Cs1 I3 Pb1 in Cmcm, temperature: 200 by r2SCAN+rVV10 -> lattice thermal conductivity in its best direction at 200 K by the Boltzmann equation in r2SCAN 0.84 W/(m K), mean lattice thermal conductivity with one isotope of each element at 200 K by the Boltzmann equation in r2SCAN 0.68 W/(m K), share of the heat-carrying phonons' scattering that is by four-phonon collisions at 200 K by the Boltzmann equation in r2SCAN 11 %, free path beyond which half of the heat is carried at 200 K by the Boltzmann equation in r2SCAN 6.5 nm, lattice thermal conductivity along a at 200 K by the Boltzmann equation in r2SCAN 0.76 W/(m K), lattice thermal conductivity along b at 200 K by the Boltzmann equation in r2SCAN 0.43 W/(m K)